## atomic F adsorbate on a bare monoclinic HfO2(001) slab, 0.95 adsorbates per nm²
HSE06-D3//r2SCAN+rVV10 results
remark: not checked against measurements; the surface is metastable, as it has a lower form; a bond of the surface opens
Ead (negative values indicate attraction to the surface): -3.63 eV
energy of adsorption from half an isolated F2 molecule: -2.85 eV

## Co(PF3)2* on Co/Si-terminated CoSi2(110)
rev-vdW-DF2 results
nearest-neighbour Co_ads–Si_surf distance: 2.21 angstrom
shortest bond between an Co atom of the adsorbate and an Co atom of the surface: 2.50 angstrom
intramolecular Co–P bond length of the adsorbed species: 2.08 angstrom
maximum F-P bond length within the adsorbate: 1.59 angstrom

## Si, substitutional B dopant adjacent to an interstitial Mn atom (B(Si)–Mn(i)), charge 0, spin 2, about Cs symmetry, nucleus: Si with 4 Si at 2.35 to 2.42 Å and 1 Mn at 2.81 Å, 2.81 Å from the atom with the most spin, mean of 2 alike
HSE06 results
remark: the isotropic part lacks core polarization
isotropic part of the ²⁹Si hyperfine tensor: -4.81 MHz
anisotropic HF interaction constant b for ²⁹Si (defined by A∥ = a + 2b): 0.49 MHz

## beta-Si3N4 (space group P6_3/m), Rh replacing Si (Rh(Si)), M_tot = 3 μ_B at q = -2, M_tot = 2 μ_B at q = -3, metastable state at q = -3
DD-r2SCAN results
remark: one charge is never the lowest (negative U)
(−2/−3) level relative to the valence band maximum: 5.63 eV
(−2/−3) level's depth below the conduction band minimum: 1.32 eV

## a-InGaZnO (In:Ga:Zn = 2:1:3), O atom (bonded to 3 In and 1 Zn; 3.76 Å from the defect) at interstitial H (charge -1; as a hydroxyl; nearest metals Zn at 2.5 Å, Zn at 2.5 Å, Zn at 2.6 Å, In at 2.7 Å and In at 2.7 Å)
r²SCAN results
remark: not checked against measurements; a learned potential made the glass; metals trap two of the electrons, and in HSE06 such forms are almost never as stable as charge +1; includes a lasting rearrangement of the glass; without the cell's charged background, about 0.2 eV higher per unit of positive charge; with the core hole its sign may differ
O 1s binding energy shift in the initial-state approximation, relative to the O mean in the pristine film: 0.17 eV
ΔEB(O 1s, initial state) with respect to the same site in the defect-free cell: 0.01 eV

## aqueous cleavage of the B-O bond of [B(OH)F2-OSiH3]⁻ (a cluster model of borosilicate glass) by F⁻, dissociative route in 1 M etchant with 3 extra explicit solvent waters
PBE0-D3(BJ)/SMD//B3LYP-D4 results
remark: this method missed its lab check; continuum solvation is poor at so high a charge
ΔG‡ at 25 °C (maximum rise in G from the reactants or any prior minimum): 121.2 kJ/mol
decadic logarithm of the Eyring–Polanyi rate per bond in s⁻¹ at 25 °C with etchant at 1 mol dm⁻³: -8.4

## the third transition state in the aqueous cleavage of the Si-N bond of Si(OH)2-NH in the ring Si(OH)2NH(SiH2NH)3 (a cluster model of silicon nitride) by water (helped by H3PO4), 3 further explicit waters, etchant at 1 mol/L, associative path; at this point: Si-N breaks
ωB97M-V/SMD//B3LYP-D4 results
Wiberg bond order between the central Si and the leaving N: 0.19
intrinsic atomic orbital partial charge on the central silicon atom: 1.84 e
q_IAO(leaving N): -0.99 e

## amorphous In-Ga-Zn oxide (In:Ga:Zn = 4:2:3), In atom (bonded to 4 O at 2.03 to 2.07 Å), defect-free, quenched sample 6
HSE06 on r2SCAN geometries results
remark: such values missed their lab check, which had only other elements; a learned potential made the glass
nuclear quadrupole interaction constant C_Q(¹¹⁵In): 55 MHz